Calculated properties

[PBEsol+D3(BJ)] Zn₆S₃Se₂Te in P3m1, neutral Zn vacancy (site 6 of 6), 36-atom supercell, elemental reference states (remark: doubtful: it includes the strain energy of another functional's geometry): formation enthalpy = 3.44 eV
[DFT-PBEsol] Mg₂Cd₂Zn₃O₇ in R3m, neutral Zn-on-Mg antisite defect (site 2 of 2), 42-atom supercell, elemental reference states: formation enthalpy = 2.29 eV
[DFT-r2SCAN] ZrNiCuAl in P-3m1, neutral Zr-on-Cu antisite defect, 32-atom supercell, elemental reference states: formation enthalpy = 2.83 eV
[optB88-vdW] SnGe₂Te₃ in P3m1, neutral O interstitial, 24-atom supercell, elemental reference states (remark: doubtful: it includes the strain energy of another functional's geometry): formation enthalpy = -0.77 eV
[r2SCAN+SOC] Zr₂Ti₃C₅ in R-3m, neutral Zr vacancy, 40-atom supercell, elemental reference states (remark: doubtful: it includes the strain energy of another functional's geometry): formation enthalpy = 9.32 eV
[DFT-r2SCAN] ZrTiSn in P31m, neutral Ti-on-Zr antisite defect, 27-atom supercell, elemental reference states: formation enthalpy = 0.74 eV
[DFT-PBEsol] Au₄GeSb₃ in Pm-3m, neutral Sb-on-Ge antisite defect, 32-atom supercell, elemental reference states: formation enthalpy = -0.43 eV
[WC] BaSr₂Ti₃O₉ in P4/mmm, neutral Sr vacancy, 30-atom supercell, elemental reference states (remark: doubtful: it includes the strain energy of another functional's geometry): formation enthalpy = 9.51 eV
[DFT-HSE06] Rb4KH5 in R-3m, neutral H vacancy (site 2 of 3), 40-atom cell, from the pure elements (remark: doubtful: it includes the strain energy of another functional's geometry): formation enthalpy = 0.98 eV
[rVV10] TiMo₂Se₂Te₄ in P3m1, neutral Mo vacancy (site 2 of 2), 36-atom supercell, elemental reference states: formation enthalpy = 2.56 eV
[DFT-r2SCAN] MgRuAs in P-62m, neutral Ru vacancy, 54-atom supercell, elemental reference states: formation enthalpy = 0.90 eV
[PET-OMat-S (machine-learned potential)] Ca2LaCu4Ga2 in C2/m, neutral Ga vacancy, 27-atom cell, from the pure elements: formation enthalpy = 1.89 eV